ordered Ga1.5Al1.5NAs2 (space group P3m1, No. 156) / r2SCAN / energy of formation: -0.33 eV/atom